Simulation summary

We ran r2SCAN+rVV10 on CuSn2As3 (Cc) and found that its atomic volume is 25 A^3/atom.
When Ba on the Sb site (Ba_Sb) in BaSbO2Cl (No. 63) is calculated with HSE06 (remark: further charges may be stable), the E(0/−1) - E_VBM is 0.90 eV and the E_CBM - E(0/−1) is 3.08 eV.
When Mg replacing Cu (Mg_Cu) in CuAlBr4 (No. 112) is calculated with r2SCAN+rVV10 with HSE06 band edges, the number of unpaired electrons in the +1 charge state is 0.00, the number of unpaired electrons in the 0 charge state is 1 and the number of unpaired electrons in the -1 charge state is 0.00.
We ran r2SCAN with HSE06 band edges on a Mg interstitial (Mg_i) in corundum (Al2O3) (remark: further charges may be stable) and found that its number of unpaired electrons in the +2 charge state is 0.00 and its number of unpaired electrons in the +1 charge state is 1.
We ran DD-RSH-CAM on W replacing Nb (W_Nb) in wolframite-type InNbO4 and found that its zero-phonon transition energy for hole capture by the q = 0 defect is 4.37 eV, its relaxation energy E_rel (hole capture, initial charge 0) is 0.99 eV, its average phonon energy for hole capture in charge state 0 is 90 meV, its lower bound on the HR factor for hole capture at charge 0 is 11.0, its classical barrier for nonradiative hole capture in charge state 0 is 2.86 eV and its E_em (radiative h⁺ capture, initial charge 0) is 3.37 eV.
When V_Zn-mediated Cu_Zn diffusion in ZnS (No. 216) (zinc-blende, triply negative) is calculated with HSE06 (remark: The guest and the vacancy have formal charges of one sign, so they may repel, and be kept together only by the definition), the migration barrier for 3D percolation is 1.19 eV and the peak energy of the highest guest-atom jump is 1.01 eV.
When interstitial Be (Be_i) in K4BeP2 (No. 166) is calculated with HSE06 (remark: further charges may be stable), the E(+2/+1) - E_VBM is 1.27 eV, the E_CBM - E(+2/+1) is 0.62 eV, the E(+1/0) - E_VBM is 1.50 eV and the E_CBM - E(+1/0) is 0.39 eV.
When a (010)-oriented Cu3PSe2S2 surface (No. 31) (outermost layer Cu2S2, subsurface CuPSe, from the bulk band edges) is calculated with r2SCAN, the E_vac − E_CBM is 4.1 eV.
We ran r2SCAN on a (10-10)-oriented Mg2Pd3Sn surface (No. 164) (outermost layer half a layer of PdSn, subsurface MgPd) and found that its mean of the two principal surface stresses (tension positive) is 1.6 N/m.
When a (001)-oriented La15GdO24 surface (No. 5) (outermost layer LaO3, subsurface 2 La, from the bulk band edges) is calculated with HSE06, the valence band maximum below the vacuum level is 5.1 eV.
We ran HSE06 on Gd replacing Cd (Gd_Cd) in Cu2CdSiTe2Se2 (No. 42) (remark: 4f levels left out) and found that its E(+1/0) - E_VBM is 1.17 eV and its E_CBM - E(+1/0) is 0.01 eV.
When a (101)-oriented YRhGa surface (No. 62) (outermost layer YRh, subsurface Y) is calculated with r2SCAN, the mean of the two principal surface stresses (tension positive) is 0.6 N/m.